Fe5Pt5Pd2 in C2/m; SevenNet-0 (machine-learned potential); modulus of rigidity (Hill average) 44.37 GPa; E_VRH 121.0 GPa; Poisson's ratio νH in the Hill approximation 0.364; speed of sound (longitudinal, polycrystalline) 3.765 km/s; polycrystalline shear wave velocity 1.741 km/s; θD from the mean sound velocity 243.0 K
Pd2Au7CuSn6 in Pm; optB88-vdW (remark: doubtful: it includes the strain energy of another functional's geometry); heat of formation -0.04 eV atom⁻¹
MnCo2Ge in Fm-3m, Ta substituting for Ge, 25% Ta; HSE12; average DOS within approximately ±0.4 eV of the Fermi level 0.304 states/eV per atom; spin polarisation near the Fermi level -23.67 %; net spin magnetisation per cell 27.74 Bohr magnetons; highest spin moment of any atom 4.016 Bohr magnetons
Zr3Zn4In2 in C2/m; r²SCAN; shortest nearest-neighbor distance 2.446 Å
Sc7RuN8 in P4/mmm, two widely spaced dopants; MACE-MPA-0 (machine-learned potential); pair interaction energy (negative = attractive) 0.337 eV
Sc4CdZnO8 in F-43m, neutral Sc vacancy, 28-atom cell; N12-SX; calculated largest Eg near the Fermi energy 2.826 eV; calculated E_LUMO − E_HOMO 0.059 eV; net spin magnetisation per cell 3 Bohr magnetons; highest spin moment of any atom 0.558 Bohr magnetons
ScPt2In, (110) film, about 7 Å thick, with Al for the outermost In; v2-sregTM (remark: doubtful); work function Φ 4.36 eV
Li6P2Te3Se5 in P1; DD-r2SCANH; calculated Eg 2.58 eV
Zr2N2O in I4/mmm, (100) face, t_film = 10.0 Å; HSE; electron affinity (EA) 2.13 eV
MgCdHg2Se4 in P4mm; r²SCAN; average DOS within approximately ±0.4 eV of the Fermi level 0.331 states/eV per atom
Si3C in P-3m1, neutral Si vacancy (next to 4 Si), 32-atom cell; LAK; average DOS within approximately ±0.4 eV of the Fermi level 0.159 states/eV per atom
ordered Zr3Se0.5S1.5 in Amm2; r²SCAN; average volume per atom 20.2 Å³/atom
PdNi5 in P-3m1; MACE-MPA-0 (machine-learned potential); average volume per atom 11.8 Å³/atom
CeNi2Al3 in P6/mmm, Ce-site Sr (SrCe), 1 out of 6; r²SCAN; substitutional energy 1.46 eV
Zn8S5Se2Te in P3m1; GGA-PBEsol; calculated E_LUMO − E_HOMO 0.127 eV
Ni4Au2CuAg2 in C2/m; HISS; average DOS within approximately ±0.4 eV of the Fermi level 0.219 states/eV per atom; spin polarisation near the Fermi level -6.94 %; highest spin moment of any atom 0.982 Bohr magnetons
Ti2MoSi2 in P4/mbm, neutral Ti-on-Mo antisite, 40-atom cell; GGA-PBEsol; average DOS within approximately ±0.4 eV of the Fermi level 0.495 states/eV per atom
K4NaLiP2 in C2/m; GGA-PBEsol; Na–neighbour distance averaged over the 3 closest atoms 2.957 Å; Li–neighbour distance averaged over the 3 closest atoms 2.826 Å
Co6Fe3AlIn2 in Immm; MACE-MPA-0 (machine-learned potential); bulk modulus 184 GPa
AgInGeO4 in I-4, neutral O interstitial, 28-atom cell; r²SCAN (remark: doubtful: the moment doesn't fit the electron count, so bands are partly filled on this k-mesh); net spin magnetisation per cell 0.661 Bohr magnetons; highest spin moment of any atom 0.165 Bohr magnetons
Mg4IrRh3 in R-3m; HSE; average DOS within approximately ±0.2 eV of the Fermi level 0.375 states/eV per atom
Ba2ZrTiO6 in Fm-3m, neutral F interstitial defect (F(i)), 30-atom simulation cell; r2SCAN+D3(BJ)-ATM; net spin magnetisation per cell 1 Bohr magnetons; highest spin moment of any atom 0.564 Bohr magnetons
IrPt7Ni2 in Cm; SevenNet-l3i5 (machine-learned potential); average volume per atom 14.7 Å³/atom
TiMo6 in Fmmm; GGA-PBEsol; lowest optical phonon frequency at Γ (imaginary shown as negative) 63.06 cm^-1